Calculated properties

[DFT (LDA)] wurtzite ZnSe [P63mc], (11-20) surface, 4.0 Å film: ionization potential = 6.19 eV [experiment: ZnSe (phase not stated): ionisation energy 6.82 eV (photothreshold)]
[DFT (PBEsol)] TiSiO4 [Cmmm], (100) surface, 15.6 Å film: surface formation energy = 0.86 J/m2
[DFT (PBEsol)] ordered W₀.₅Mo₀.₅N(100) slab [Pmm2], d_slab = 12.8 Å: surface formation energy = 2.16 J/m2
[DFT (LDA)] GaLiCs₂HF₅ [Cm]: E_f = -2.60 eV per atom
[DFT (LDA)] Mo4TeS3Se4, sheet (remark: doubtful): hole effective mass (harmonic mean over directions) = 0.636 m_0
[DFT (r2SCAN)] Nb₂TaN₃ [P6̄m2], neutral Nb-on-Ta antisite defect, relative to the pure elements, supercell of 24 atoms: energy of formation = 0.00 eV
[PBE+D3(BJ)] rocksalt BaS(110) slab, d_slab = 20.2 Å: electron affinity (EA) = 2.14 eV [experiment: BaS (cubic, Fm-3m): electron affinity 0.84 eV (800 K)]
[DFT (PBE)] PtNiGeSi [Pmn21], (100) surface, 5.4 Å film: DOS within ~0.2 eV of EF = 0.568 states/eV per atom
[PET-OMat-S (machine-learned potential)] BAlN₂ [Pmn2₁]: average volume per atom = 8.1 Å3/atom
[DFT (PBE)] NbVO5 [Cc], N substituting for O (site 5 of 5), 5% N (remark: doubtful): largest on-site spin moment = 0.485 Bohr magnetons
[WC] Ag(111) slab [Fm3̄m], d_slab = 7.2 Å (remark: doubtful: it includes the strain energy of another functional's geometry): surface formation energy = 1.03 J/m2 [experiment: Ag (Fm-3m): mean surface energy 1.14 J/m² (crystal-vapor)]
[revTPSS] CdSrF₄(112̄0) slab [R3̄m], d_slab = 7.9 Å (remark: doubtful: it includes the strain energy of another functional's geometry): surface formation energy = 0.44 J/m2
[DFT (r2SCAN)] ordered Cs₀.₅Rb₀.₅O [Imm2]: average volume per atom = 24.3 Å3/atom
[PW91] ordered Si₀.₅Ge₀.₂₅Sn₀.₂₅(112̄0) slab [P3m1], H-terminated 6.2 Å slab: ionization potential = 5.09 eV
[rev-vdW-DF2] Sc₂Se₂Te [R3m], 2D sheet, layer count 1: E_f = -1.47 eV per atom
[DFT (PBEsol)] TaScO₄ [I4̄m2] (remark: doubtful): electron effective mass m* = 0.47 m_0
[DFT (r2SCAN)] ordered In₀.₅Al₀.₅Sb(112̄0) slab [R3m], d_slab = 4.5 Å: electron affinity (EA) = 3.67 eV
[rev-vdW-DF2] ZnI₂ [P3̄m1]: average volume per atom = 32.0 Å3/atom
[PET-OMat-S (machine-learned potential)] CuCo₄IrMoW [Pm]: E_f = -0.02 eV per atom
[rev-vdW-DF2] BiSbSeTe2 [Pm], sheet, 2 layers (remark: doubtful): ionization potential = 5.04 eV
[DFT (PBE)] cerussite (PbCO3) [Pnma], (010) surface, 10.3 Å film: calculated minimum vertical band gap = 3.496 eV [experiment: bulk PbCO3 (Pnma): band gap 4.4 eV]
[DFT (PBEsol)] ZB GaAs(110) slab, d_slab = 16.3 Å: surface formation energy = 0.70 J/m2 [experiment: surface energy 0.86 J/m² (zinc-blende, (110) face)]
[DFT (PBEsol)] ordered Sc₀.₈Al₀.₂N(010) slab [Immm], d_slab = 8.9 Å: ionization potential = 3.70 eV
[hybrid DFT (HSE06)] zinc-blende GaSb [F-43m], (110) surface, 10.8 Å film: electron affinity (EA) = 3.81 eV [experiment: electron affinity 4.06 eV (single crystal, (110) face, photoelectric threshold minus gap)]